First-principles data

Q: What does HSE06 give for FeCa6N5 in P63/mcm?
A: The calculated VBM–CBM gap is 1.46 eV.